Simulation summary

[r2SCAN+rVV10 with HSE06 band edges] Sr2Ta2O7(010) (Cmcm)/Ca2SiO4(100) (Pnma): valence-band offset (Sr2Ta2O7 minus Ca2SiO4) = -0.97 eV, conduction-band offset (Sr2Ta2O7 minus Ca2SiO4) = -2.54 eV
[HSE06 + SOC] Hg0.5Cd0.5Te/Cd0.125Mg0.875Te on Cd0.25Mg0.75Te(110): conduction-band offset (Cd0.125Mg0.875Te minus Hg0.5Cd0.5Te) = 1.376 eV, valence-band offset (Hg0.5Cd0.5Te minus Cd0.125Mg0.875Te) = 0.884 eV, calculated band gap of Hg0.5Cd0.5Te = 0.429 eV, calculated band gap of Cd0.125Mg0.875Te = 2.689 eV